{"compound": "heavily cadmium-doped SiGe (F-43m, 1.5×10²¹ dopant atoms/cm³ on 6.25% of the silicon sites)", "system": "non-SOC calculation, ordered alloy host at its undoped r2SCAN lattice constants, periodic neutral impurity array", "method": "HSE06 on r²SCAN geometries", "remark": "not checked against measurements; one dopant per cell can't show mixed charge states", "number of free holes per dopant": 2}
{"compound": "R3m γ-InSe with 3.12% As_Se (As concentration 5.3×10²⁰ cm⁻³)", "system": "bulk vdW solid, neutral dopant array, 3-fold In-coordinated site in the lower half of the layer (z), undoped-host lattice parameters from r2SCAN+rVV10, site point group 3m, SOC off", "method": "HSE06 on r²SCAN+rVV10 geometries", "remark": "not checked against measurements; another form is close in energy, and other methods may prefer it", "number of free holes per dopant": 1}
{"compound": "2H-WS₂ (space group P63/mmc) with V replacing 3.12% of the W atoms (5.7×10²⁰ cm⁻³)", "system": "bulk layered material, ordered neutral dopants, lattice constants fixed at pristine r2SCAN+rVV10 values, SOC neglected", "method": "r²SCAN on r²SCAN+rVV10 geometries", "remark": "not checked against measurements", "number of free holes per dopant": 1}
{"compound": "InSb (F-43m) with C on 6.25% of the Sb sites (9.0×10²⁰ cm⁻³)", "system": "periodic array of neutral dopants, at the undoped r2SCAN+rVV10 lattice, no spin-orbit coupling", "method": "DFT-r2SCAN", "remark": "not checked against measurements", "number of free holes per dopant": 1}